At the HSE06 (VASP) level, O2 on the clean (111) surface of iridium shows a dissociation barrier of O2 of 0.05 eV, an E_ads(O2, dissociative) of -3.07 eV and an electron work function prior to the arrival of O2 of 5.43 eV.

According to DFT-r2SCAN, a Ru (10-11) grain boundary with co-segregated C (interstitial position 2) and N (interstitial position 3) has a segregation energy per point defect of -0.69 eV, a grain boundary energy of -1.11 J m⁻² and a GB expansion eGB of 1.01 angstrom.

According to r²SCAN (VASP, on a learned potential's structure, cutoff ev: 450, mesh ang: 32), a Σ3(112) grain boundary in Cu with O in hole 1 and O in hole 2 and O for its tight atom has a segregation energy per point defect of -1.10 eV.

At the r²SCAN (our DFT code, four layers) level, O-covered Rh(111) under a strain of -3.5% shows an O adatom adsorption energy (1/4 ML) of -2.02 eV and a vertical vibrational frequency of oxygen at a coverage of 1/4 monolayer of 529 1/cm.

According to DFT-HSE06, the Si jump around site 12 (Si-O-Si bond angles of 133° and 130°) along O-Si⁴⁺-O in Si(111)/SiO2 interface model A has an energy of formation relative to the atom in the silicon crystal of 4.84 eV, a hop reaction energy (EFS − EIS) of -1.16 eV and a hopping barrier of 0.0200 eV.

According to r²SCAN (our DFT code, on a learned potential's structure), the Mo Σ27(552) GB (model 2) with C_i at site 2 and C_Mo at the loose site has a specific resistance γR of 1.066 fΩ m².

According to the mean of r²SCAN and BEEF-vdW, chemisorbed O on 1 ML of Rh on Ru-covered Au(111) strained by +1% has an O adatom adsorption energy (1/4 ML) of -2.41 eV, an O adsorption energy (θ = 1/4 → 1/2 ML) of -1.56 eV and a differential O adsorption energy from 1/2 to 1 ML of -1.06 eV.

At the DFT-r2SCAN level, a 2-fold supercell of the Σ11(113) grain boundary in copper with sulfur replacing the host atom at the most spacious site shows a segregation energy per point defect of -0.26 eV, a grain boundary energy of 0.16 J m⁻², a GB expansion eGB of 0.894 angstrom and a specific resistance γR of 0.688 fΩ m².

According to HSE06 with spin–orbit coupling, silicon contacted by amorphous Mo0.33Si0.67 (sample 4) with Sb in place of Si at site 1 of plane 2 (4 neighboring Si atoms) has an E_seg relative to the bulk of -0.83 eV and a change in electron Schottky barrier height of -0.381 eV.

According to r²SCAN (our DFT code, unrelaxed), the gallium dopant replacing silicon at site 2 of plane 2, next to 1 Ti, 2 Ge and 2 Si atoms, at the interface between Si0.5Ge0.5 and amorphous Ti0.50(Si,Ge)0.50 (sample 2) has an E_seg relative to the bulk of -0.68 eV and a change in electron Schottky barrier height of 0.232 eV.

At the the mean of r²SCAN and BEEF-vdW level, O2 on 1/4 ML O/Mo(110) shows a dissociation barrier of O2 of 0.00 eV, an E_ads(O2, dissociative) of -7.53 eV and an electron work function prior to the arrival of O2 of 4.76 eV.

At the CCSD(T) at the basis limit level, the molecule with the structural formula (H3C)3Si-OCF3 shows an energy of reaction with the CF radical of -2.286 eV.

At the DFT-HSE06 level, Pb migration along the Si²⁺–S–Si⁴⁺ path (S substituting for O) at a rough Si(001)/SiO2 interface (across site 26, Si–O–Si angle 159°) shows an energy of formation relative to the atom in the silicon crystal of 1.06 eV and a hop reaction energy (EFS − EIS) of 0.120 eV.

According to r²SCAN (our DFT code, on a learned potential's structure, transmission mesh ang: 130), a (100) twist grain boundary (Σ = 5) in copper decorated with O in void 2 and S in place of the tight-site atom has a specific resistance γR of 1.087 fΩ m².

At the HSE06 (our DFT code, unrelaxed) level, silicon contacted by amorphous Ti0.50Si0.50 (sample 5) with B in place of Si at site 1 of plane 3 (4 neighboring Si atoms) shows an E_seg relative to the bulk of -1.26 eV and a change in electron Schottky barrier height of 0.472 eV.

According to the mean of r²SCAN and BEEF-vdW, O adsorbed on monolayer Mo on Au/Ag(111) has an O adatom adsorption energy (1/4 ML) of -4.65 eV, a Φ(1/4 ML) − Φ(clean) of -0.39 eV and a surface–subsurface layer swap energy with adsorbed O of 1.7 eV per atom.